Simulation summary

1. Ca$_{3}$Au$_{2}$As in P-3m1: r2SCAN ε′(633 nm) 5.6, ε$_{2}$ at 633 nm 19
2. CaMgAu$_{4}$ in P6/mmm: r2SCAN visible light transmission (VLT) through a 10 nm film 41 %, width of the photon-energy range with hyperbolic dispersion 0.00 eV, mean imaginary part of the interband dielectric function from 800 to 2500 nm 10
3. Ag$_{3}$Bi in P6$_{3}$/mmc: r2SCAN 400–700 nm absorption cross section per volume of a sphere in water in the small-particle limit 19 μm²/μm³, 700–1350 nm absorption cross section per volume of a sphere in water in the small-particle limit 3.6 μm²/μm³
4. Ba5Au2In in I4/mcm: r2SCAN density of states at the Fermi level 0.87 per eV per atom